[PBEsol] CsReCl6, (11-20) surface slab, thickness t ≈ 14 Å (ordered-cell indices), F substitution at the outermost Cl sites: magnetic moment = 0.2 μB/atom